Calculated properties

Q: What does DFT (LDA) give for Zr₂TiGeO₈ [Cm] (-2.4% biaxial strain parallel to (010)) (remark: doubtful)?
A: The effective mass of electrons is 4.45 m_e.

Task: estimate the DFT-PBEsol result for InGa2Al3P6 [Pm] (+1% biaxial strain in the (010) plane) (remark: doubtful).
Answer: effective mass of electrons 0.39 m_e

Task: estimate the DFT-PBEsol result for wurtzite tin carbide (+0.75% biaxial strain parallel to (0001)).
Answer: effective mass of electrons 0.09 m_e

Q: What does DFT-PBEsol give for Hf₃Si₃N₈ [Pm]?
A: The effective mass of electrons is 0.65 m_e.

Task: estimate the DFT-PBEsol result for YInAlN₃ [P2₁] (applied [100]–[010] shear of +3.6%).
Answer: effective mass of electrons 0.37 m_e

Task: estimate the DFT-PBE result for GeSi11 [Cm] (remark: doubtful).
Answer: effective mass of electrons 0.27 m_e

Task: estimate the PBE+D3(BJ) result for GaB₃N₃P [Pmm2] (remark: doubtful).
Answer: effective mass of electrons 0.61 m_e

Task: estimate the DFT-PBE result for CsRbTiCl₆ [F-43m] (remark: doubtful).
Answer: effective mass of electrons 3.20 m_e

Q: What does PBE+D3(BJ) give for InGa₃Se₃S [P3m1] (+0.75% biaxial strain parallel to (0001))?
A: The effective mass of electrons is 0.11 m_e.

Task: estimate the GFN1-xTB (tight binding) result for Mo₂S₃Se [P2₁/m] (ε_[010] = +1.5%, uniaxial) (remark: doubtful: it relaxed to a cell whose proportions differ from the given one's by over 8%).
Answer: effective mass of electrons 0.83 m_e

Task: estimate the GLLB-SC result for calcium zirconate [Cm] (remark: doubtful).
Answer: effective mass of electrons 1.40 m_e

Task: estimate the DFT-r2SCAN result for SnO2 [P6222] (at 4 GPa).
Answer: effective mass of electrons 0.39 m_e
As measured, SnO2 (P42/mnm) at ambient pressure has an electron mass of 0.3 m_e (density-of-states).